tetragonal Li$_6$OsN$_4$ in #137 / DFT-r2SCAN / nearest neighbours (Os–N): 1.88 Å / nearest neighbours (Li–N): 1.98 Å
Ca2MgSn5 in Pbam / DFT-r2SCAN / interband ε2 (3 eV): 7.0 / interband ε2 (5 eV): 5.3
cubic AgMn$_4$Se$_8$ in #216 / DFT-r2SCAN / electrons per atom (filled shells, Ag 4d): 9.7 / band centre from the Fermi level (filled shells, Ag 4d): -4.30 eV / electrons per atom (filled shells, Mn 3d): 5.3 / band centre from the Fermi level (filled shells, Mn 3d): -3.68 eV / electrons per atom (filled shells, Se 4p): 4.6 / band centre from the Fermi level (filled shells, Se 4p): -3.23 eV
monoclinic KFeIrO$_6$ in #5 / DFT-HSE06 / theoretical least direct gap: 1.77 eV
hexagonal ordered Zr$_{0.5}$Ti$_{0.5}$Sb$_{0.5}$P$_{0.5}$ in #186 / DFT-r2SCAN / bulk modulus: 120 GPa
orthorhombic Ca$_7$Pd$_2$Au$_2$ in #44 / DFT-r2SCAN / field gradient Vzz (Pd): -4.16 ×10²¹ V/m² / field gradient's asymmetry (Pd): 0.68 / quadrupole coupling size (Pd): 66.5 MHz / highest NQR line (Pd): 18.5 MHz
rhombohedral Ba$_2$AuP in #166 / r2SCAN+rVV10 / electron mass (in the ab plane): 0.37 m_e / electron mass (along c): 0.31 m_e
monoclinic V$_4$W$_2$Al$_3$C$_3$ in #15 / DFT-r2SCAN / mean Bader charge (V): 1.06 e / mean Bader charge (W): 0.12 e / mean Bader charge (Al): 0.21 e / mean Bader charge (C): -1.71 e